Crystal  Symmetry  Case  Method  Remark  Result
hydroxylated wurtzite ZnO(0001) (5.6 bridging OH/nm²)  -  surface Zn atom (bonded to 4 O; 1.3 Å below the adsorbate-free surface's top heavy atom) beside intact adsorbed SiH4, coverage 0.92 × 10¹⁴ cm⁻²  HSE06 ΔSCF on r2SCAN+rVV10 geometries  its lab check passed, but had no case like this; the slab has an unscreened polarization field; the slab's own field lowers the top's lines by roughly 0.2 eV against the substrate's; at best metastable, as a reacted form is lower; a bond of the surface opens  ΔE<sub>B</sub>(Zn 2p3/2) relative to the substrate line 0.46 eV
wurtzite AlN  P63mc  Hf on Al's site next to a vacancy of N, charge -2  DFT-r2SCAN  such values missed their lab check  initial-state N 1s core-level binding-energy shift relative to the perfect crystal, averaged over 3 atoms 2.6 Å from the defect center -1.01 eV; initial-state ΔBE(N 1s) vs. defect-free crystal (single atom at r = 2.9 Å from defect center) -0.76 eV; initial-state N 1s core-level binding-energy shift relative to the perfect crystal, averaged over 2 atoms 3.3 Å from the defect center -1.27 eV; initial-state N 1s core-level binding-energy shift relative to the perfect crystal, averaged over 2 atoms 3.4 Å from the defect center -1.32 eV; initial-state N 1s core-level binding-energy shift relative to the perfect crystal, averaged over 2 atoms 3.6 Å from the defect center -1.02 eV; initial-state N 1s core-level binding-energy shift relative to the perfect crystal, averaged over 2 atoms 3.8 Å from the defect center -0.82 eV
dissociation of adsorbed CH<sub>3</sub>CH<sub>2</sub>I into adsorbed CH<sub>3</sub>CHI and H on I-precovered Rh(111) (5.0 I atoms per nm²)  -  lateral cell area: 1.01 nm²  rev-vdW-DF2  not checked against measurements  reaction energy with each species adsorbed separately 0.28 eV
aqueous conversion of [Zr(C4H3O6)(OH)2(H2O)2]⁻ (distorted pentagonal bipyramidal, singlet, ligand bound by 1 alcohol O, 1 alcohol OH and 1 carboxyl O, protonated at coordinated alcohol O) to [Zr(C4H4O6)(OH)3(H2O)2]⁻ (octahedral, singlet, ligand bound by 1 carboxyl O, protonated at alcohol O ×2)  -  balanced by liquid water; ligand, in any protonation state: L-tartrate  PBE0-D3(BJ)/SMD//B3LYP-D4 with no outer waters  not checked against measurements  standard Gibbs free energy change at 25 °C -2.4 kJ/mol
Si(100)-(2×1) slab fully Cl-capped at the dimers, one Cl per dimer atom  -  etch step Cl(g) → Cl (on its neighbour Si), with the surface's C-Si (the named bond) parted (the first reaction of Cl• near the C-Si dimer bond of (*Si)2(*SiCl)CCl; C in place of the reacting Si atom), A = 1.18 nm² per surface cell  r2SCAN+rVV10  this method missed its lab check on barriers; another bond may react more easily; semilocal DFT tends to lower or remove radicals' barriers; the etchant has already bound at the start; the saddle may be that of another motion  E<sub>TS</sub> − E<sub>intermediate</sub> 0.65 eV
reaction Cu(dmap)2* → Cu(CH3N(CH2)CH2CH(CH3)O)(dmap)* + H* on Al/Cu-terminated θ-CuAl2(101)  -  dmap: 1-dimethylamino-2-propoxide  optB88-vdW//rev-vdW-DF2  this method puts whole depositions too far uphill; a bond is so stretched that an adsorbate may be little more than its pieces; the surface itself rearranges  reaction energy with each species adsorbed separately 0.25 eV
TiN(111), with a full layer of NH in the places of the next N  -  C atom (bonded to 3 H and O; one of 4 alike) of intact adsorbed Hf(OMe)4, coverage 1.08 per nm²  PBEsol ΔSCF on r2SCAN+rVV10 geometries  not checked against measurements; an idealized termination; the hole is probably overscreened in this small cell  core-level C 1s binding-energy shift (relative to C bonded to 3 H and O in gaseous Hf(OMe)4, after adding the adsorbate-free surface's work function) -3.20 eV
Sn solute at the Σ3 (112)[1-10] STGB in fcc Ir  -  one segregated atom for every 0.72 nm² of boundary  DFT-r2SCAN  only its sign was checked against measurements  solute-induced change in the work of separation per solute atom in the Rice-Wang model, solute staying where cleavage leaves it (negative = embrittling) -2.23 eV; change in work of separation per unit area (solute left in its as-cleaved position) -0.49 J/m²